Calculated properties

When SiH2Br2 on Mo(110) is calculated with optB88-vdW//rev-vdW-DF2 (remark: the same calculation in rev-vdW-DF2 missed its lab check on binding energies; some starts fell apart, so it may be short-lived), the harmonic free energy of adsorption at 10 Pa and 200 °C is -1.34 eV, the harmonic free energy of adsorption at 10 Pa and 300 °C is -1.08 eV and the harmonic free energy of adsorption at 10 Pa and 400 °C is -0.82 eV.

We ran optB88-vdW//rev-vdW-DF2 on 1,3-cyclohexadiene adsorbed on Ru(10-15) (chd: 1,3-cyclohexadiene) (remark: the same calculation in rev-vdW-DF2 missed its lab check on binding energies) and found that its harmonic free energy of adsorption at 10 Pa and 200 °C is -1.65 eV, its harmonic free energy of adsorption at 10 Pa and 300 °C is -1.37 eV and its harmonic free energy of adsorption at 10 Pa and 400 °C is -1.10 eV.

We ran RPBE//rev-vdW-DF2 on MoBr3 adsorbed on Mo/Si-terminated tetragonal MoSi2(110) (remark: the same calculation in rev-vdW-DF2 missed its lab check on binding energies) and found that its harmonic free energy of adsorption at 10 Pa and 200 °C is -1.89 eV, its harmonic free energy of adsorption at 10 Pa and 300 °C is -1.59 eV and its harmonic free energy of adsorption at 10 Pa and 400 °C is -1.30 eV.

We ran r²SCAN+rVV10//rev-vdW-DF2 on HF on Ni-terminated δ-Ni2Si(100), indexed with b < a < c (remark: the same calculation in rev-vdW-DF2 missed its lab check on binding energies) and found that its harmonic free energy of adsorption at 10 Pa and 200 °C is 0.57 eV, its harmonic free energy of adsorption at 10 Pa and 300 °C is 0.77 eV and its harmonic free energy of adsorption at 10 Pa and 400 °C is 0.96 eV.

We ran r²SCAN+rVV10//rev-vdW-DF2 on TiF3 adsorbed on Si-terminated C49-TiSi2(021) (axes a < c < b) (remark: the same calculation in rev-vdW-DF2 missed its lab check on binding energies; the surface itself rearranges) and found that its harmonic free energy of adsorption at 10 Pa and 200 °C is -1.16 eV, its harmonic free energy of adsorption at 10 Pa and 300 °C is -0.87 eV and its harmonic free energy of adsorption at 10 Pa and 400 °C is -0.59 eV.

We ran optB88-vdW//rev-vdW-DF2 on iodine adatom on the (111) face of NiSi with both nickel and silicon in the terminating layer (remark: the same calculation in rev-vdW-DF2 missed its lab check on binding energies) and found that its harmonic free energy of adsorption at 10 Pa and 200 °C is -1.81 eV, its harmonic free energy of adsorption at 10 Pa and 300 °C is -1.61 eV and its harmonic free energy of adsorption at 10 Pa and 400 °C is -1.40 eV.